DFT results

Within r²SCAN+rVV10, orthorhombic ZrO2 (Pca21, No. 29) with 12.5% of its cations replaced by Al, one (001) cation plane being filled before the adjacent one is started, and 3.12% of its O sites left vacant to balance the charge (unstressed Zr28Al4O62 supercell, single-domain, long axis labelled 1, positive 3 along the polarization relative to the fluorite parent phase) (remark: not checked against measurements; the polar phase is strongly distorted) is found to have a piezoelectric constant d33,f of a clamped film (along c) of -2.93 pm/V.
Within DFT-LDA, the polar Pca2₁ phase of HfO2 with 3.12 cat.% Ba and 3.12 cat.% Mo (at zero stress, single quasirandom Hf30BaMoO64 supercell without domain walls, tensor axes: 1 long axis, 3 along P (P = 0 in fluorite)) (remark: not checked against measurements; functionals disagree widely) is found to have a piezoelectric constant d33,f of a clamped film (along c) of -4.76 pm/V.
Within r²SCAN+rVV10, gallium-doped ZrO2 in the polar Pca2_1 phase, Ga on 12.5% of cation sites with compensating V_O on 3.12% of O sites ((111) layer strained biaxially by 0%, random alloy modelled by a single Zr28Ga4O62 SQS, no domain walls, long axis as 1 and polarization direction as 3, fluorite taken as the nonpolar reference) (remark: not checked against measurements; the polar phase is strongly distorted) is found to have a piezoelectric constant d33,f of a clamped film (along its normal) of -2.66 pm/V.
polar orthorhombic Hf0.5Zr0.5O2 (space group 29) with a cation-site Ti fraction of 12.5% ((001) layer strained biaxially by -2%, random alloy modelled by a single Hf14Zr14Ti4O64 SQS, no domain walls, long axis as 1 and polarization direction as 3, fluorite taken as the nonpolar reference) was studied in GGA-PBEsol (remark: not checked against measurements), where its piezoelectric constant d33,f of a clamped film (along its normal) equals -1.98 pm/V.
Within DFT-LDA, wurtzite ZnO co-doped with Na (25% of cation sites) and B (25% of cation sites) (fully relaxed, single Zn24Na12B12O48 SQS, single domain) (remark: the same calculation in r2SCAN+rVV10 missed its lab check) is found to have a piezoelectric constant d33,f of a clamped film (along c) of 8.21 pm/V.